{"compound": "Cu3Au-type Ni3Pt", "method": "DFT (LDA)", "energy of formation [eV per atom]": -0.04}
{"compound": "YGa2N3", "space_group": "Cmcm", "method": "DFT-PBEsol", "remark": "doubtful: it includes the strain energy of another functional's geometry", "energy of formation [eV per atom]": -0.62}
{"compound": "HfZrTi2Ge2Si6", "space_group": "C2", "method": "DFT (LDA)", "remark": "doubtful: it includes the strain energy of another functional's geometry", "energy of formation [eV per atom]": -0.59}
{"compound": "CuIn5Se8", "space_group": "F-43m", "method": "optB88-vdW", "energy of formation [eV per atom]": -0.49}
{"compound": "LiAgF2", "space_group": "Pmn21", "method": "PBE+D3", "energy of formation [eV per atom]": -2.03}
{"compound": "TaWC", "space_group": "P3m1", "method": "SevenNet-l3i5 (machine-learned potential)", "energy of formation [eV per atom]": -0.29}
{"compound": "Ir2CoPtAl4", "space_group": "Cmmm", "method": "r2SCAN+rVV10", "remark": "doubtful: it includes the strain energy of another functional's geometry", "energy of formation [eV per atom]": -0.93}
{"compound": "NaLaBi", "space_group": "I4/mmm", "method": "LAK", "remark": "doubtful: it includes the strain energy of another functional's geometry", "energy of formation [eV per atom]": -0.51}
{"compound": "Zn2ZrGeO6", "space_group": "R3", "method": "DFT-PBEsol", "energy of formation [eV per atom]": -2.14}
{"compound": "cubic cadmium peroxide", "space_group": "Pa-3", "method": "DFT-PBEsol", "energy of formation [eV per atom]": -0.60}
{"compound": "ZrHfO4", "space_group": "P-4m2", "method": "DFT (LDA)", "energy of formation [eV per atom]": -3.90}
{"compound": "Sr2BiTaO6", "space_group": "Amm2", "method": "DFT-PBEsol", "energy of formation [eV per atom]": -2.46}